| Crystal | Case | Method | Remark | Average ICOHP of the Cl-Hf bonds for added Cl coordinated to 2 Hf [eV] | Mean ICOBI per Cl–Hf bond, added Cl with 2 Hf neighbors |
|---|---|---|---|---|---|
| initially bare HfO2(-111) (monoclinic phase), 0.8 O/nm² exchanged, 2 Cl in for every O out | 1.31 nm² cell | r2SCAN+rVV10 | from a provisional projection | -2.91 | 0.44 |